Computed values

crystal	system	theory	remark	C_Q(¹¹⁵In) [MHz]
amorphous InGaZnO4 (cooled at 270 K/ps)	In atom (bonded to 5 O at 2.03 to 2.27 Å), defect-free, quenched sample 6	LAK on r²SCAN geometries	such values missed their lab check, which had only other elements; a learned potential made the glass	-236